We ran DFT (r2SCAN) on Y6RhP2S3 (C2/m, No. 12) and found that its minimum yttrium–rhodium bond distance d_min is 2.74 angstrom, its minimum yttrium–phosphorus bond distance d_min is 2.77 angstrom and its minimum yttrium–sulfur bond distance d_min is 2.82 angstrom. When Ti2IrPdCu2In2 (P-4m2) is calculated with DFT (r2SCAN), the calculated band gap is 0.0 eV. We ran r²SCAN+rVV10 shifted to the HSE06 gap on Sr4GeBr4 (C2/m, No. 12) and found that its refractive index at 589 nm for light polarized along b is 2.74, its principal refractive index at 589 nm (axis inclined 10° to c) is 2.78 and its index of refraction at 589 nm approximately perpendicular to the bc-plane is 2.97. When TiV2Ru5B2 (P4/mbm) is calculated with DFT (r2SCAN), the minimum ruthenium–boron bond distance d_min is 2.14 angstrom, the minimum titanium–ruthenium bond distance d_min is 2.54 angstrom and the minimum vanadium–boron bond distance d_min is 2.57 angstrom. When LaPt2GeSi (P4/nmm, No. 129) is calculated with DFT (r2SCAN), the La 5d PDOS per atom integrated over occupied states is 2.2, the centroid of the occupied La 5d PDOS (EF = 0) is -2.97 eV, the La 4f PDOS per atom integrated over occupied states is 0.2, the centroid of the occupied La 4f PDOS (EF = 0) is -2.36 eV, the Pt 5d PDOS per atom integrated over occupied states is 8.9 and the centroid of the occupied Pt 5d PDOS (EF = 0) is -4.06 eV. When Sr2Zn4Ge3Bi (P-4m2, No. 115) is calculated with DFT (r2SCAN), the perceptual lightness L* is 77, the a* is 0.00, the b* value is -4 and the CIELAB chroma C* is 4. When BiGaIr2S6 (bismuth gallium iridium sulfide) (P21/m, No. 11) is calculated with DFT (r2SCAN), the shear modulus G is 35.1 GPa, the elastic modulus is 88.7 GPa, the Poisson ratio (ν) is 0.26, the theoretical density is 7.04 g/cm³, the bulk modulus B is 57.2 GPa and the universal elastic anisotropy (AU) is 1.3. When AgAuSe (silver gold selenide) (P21, No. 4) is calculated with r²SCAN+rVV10, the perceptual lightness L* is 66, the a* is 1, the b* value is -3 and the CIELAB chroma C* is 3. When Ba3SrCa2S6 (barium strontium calcium sulfide) (C2/m, No. 12) is calculated with DFT (r2SCAN), the r2SCAN gap without SOC is 2.52 eV. When Yb2TeO6 (P321, No. 150) is calculated with DFT (r2SCAN), the Te 5p PDOS per atom integrated over occupied states is 1.2, the band center ε_5p − E_VBM of occupied Te states is -5.53 eV, the O 2p PDOS per atom integrated over occupied states is 5.0 and the band center ε_2p − E_VBM of occupied O states is -2.54 eV. We ran DFT (r2SCAN) on YIr2O6 (yttrium iridium oxide) (P-31m, No. 162) and found that its minimum iridium–oxygen bond distance d_min is 1.98 angstrom and its minimum yttrium–oxygen bond distance d_min is 2.29 angstrom. We ran DFT (r2SCAN) on Zr5NbRu6 (Immm) and found that its mean Bader charge on zirconium atoms is 1.55 e, its mean Bader charge on niobium atoms is 1.11 e and its mean Bader charge on ruthenium atoms is -1.48 e. When Cs3TeF (Pm-3m, No. 221) is calculated with DFT (r2SCAN), the r2SCAN gap without SOC is 2.80 eV. When Sc6Ni7Zn16 (Fm-3m) is calculated with DFT (r2SCAN), the ΔHf is -0.4 eV per atom. When Na5VCl8 (Cmmm) is calculated with r²SCAN + SOC, the magnetocrystalline anisotropy K is 0.0004 MJ/m³, the magnetocrystalline energy is 0.0009 meV per magnetic atom and the total spin magnetisation (μ₀M_spin) is 0.07 T. When C6H12N6O8Pt (P21/c, No. 14) is calculated with r²SCAN+rVV10, the minimum nitrogen–hydrogen bond distance d_min is 1.01 angstrom, the minimum carbon–oxygen bond distance d_min is 1.22 angstrom, the minimum carbon–nitrogen bond distance d_min is 1.33 angstrom and the minimum platinum–oxygen bond distance d_min is 2.01 angstrom. When intermetallic CoIr2 (Pnma, No. 62) is calculated with DFT (r2SCAN), the net magnetic moment μ is 0.0 Bohr magnetons per atom. We ran r²SCAN+rVV10 on VWSe2S2 (P-6m2, No. 187) and found that its local magnetic moment on V is 0.99 μ_B and its local magnetic moment on Se is -0.08 μ_B. We ran hybrid DFT (HSE06) on K2HgZn2H6 (P-1) and found that its calculated band gap is 3.6 eV. We ran r²SCAN+rVV10 on C10H18N2O6Zn2 (P21/c) and found that its Zn NQCC (absolute value) is 12.9 MHz and its highest NQR transition frequency for Zn is 3.66 MHz. When KBeInCl4 (potassium beryllium indium chloride) (P21/m, No. 11) is calculated with r²SCAN+rVV10, the mean Bader charge on potassium atoms is 0.86 e, the mean Bader charge on beryllium atoms is 1.72 e, the mean Bader charge on indium atoms is 0.83 e and the mean Bader charge on chlorine atoms is -0.85 e. We ran DFT (r2SCAN) on intermetallic Mg8RuIr2 (Immm, No. 71) and found that its N(EF) including spin-orbit coupling is 0.34 per eV per atom and its cohesive energy with SOC is 3.17 eV per atom. We ran hybrid DFT (HSE06) on orthorhombic BaCl2 (Pnma, No. 62) and found that its calculated band gap is 6.3 eV. When intermetallic WMnNi2 (I4/mmm, No. 139) is calculated with DFT (r2SCAN), the local magnetic moment on W is -0.51 μ_B, the local magnetic moment on Mn is 2.76 μ_B and the local magnetic moment on Ni is 0.11 μ_B. When tin-119 Mössbauer spectra of Sr2Y2Sn2S (strontium yttrium tin sulfide) (I4/mmm, No. 139) is calculated with DFT (r2SCAN), the chemical isomer shift of tin relative to SnO2 or CaSnO3 is 1.83 mm/s, the ΔEQ(Sn) is 0.51 mm/s, the EFG tensor eigenvalue Vzz for Sn is -6.13 ×10²¹ V/m² and the Sn quadrupolar asymmetry parameter ηQ is 0.00. When NaTlP2O7 (P-1, No. 2) is calculated with hybrid DFT (HSE06), the calculated band gap is 3.5 eV. When intermetallic SrAg5Sn7 (Imm2, No. 44) is calculated with DFT (r2SCAN), the Sr-4d N(EF) per eV per Sr atom is 0.32, the Ag-4d N(EF) per eV per Ag atom is 0.051, the Sn-5s N(EF) per eV per Sn atom is 0.094 and the Sn-5p N(EF) per eV per Sn atom is 0.40. When Ca3Mg7Rh4 (C2/m) is calculated with DFT (r2SCAN), the C44 is 36.2 GPa, the C55 is 20.9 GPa, the C66 is 34.5 GPa, the C15 is -6.3 GPa, the C25 is 4.9 GPa and the C35 is -1.6 GPa. When ScNb2C3 (Pnma) is calculated with DFT (r2SCAN), the EFG tensor eigenvalue Vzz for Sc is 0.63 ×10²¹ V/m², the Sc quadrupolar asymmetry parameter ηQ is 0.95, the Sc NQCC (absolute value) is 3.36 MHz and the highest NQR transition frequency for Sc is 0.649 MHz. We ran r²SCAN+U on SrZnCo2F8 (strontium zinc cobalt fluoride) (P2/m, No. 10) and found that its ΔHf is -2.8 eV per atom. When intermetallic LaAg6Al2 (P4/mmm, No. 123) is calculated with DFT (r2SCAN), the Al NQCC (absolute value) is 1.09 MHz and the highest NQR transition frequency for Al is 0.326 MHz. We ran DFT (r2SCAN) on Pd5AgAs (palladium silver arsenide) (P4/mmm, No. 123) and found that its mean Bader charge on palladium atoms is -0.08 e, its mean Bader charge on silver atoms is 0.15 e and its mean Bader charge on arsenic atoms is 0.27 e.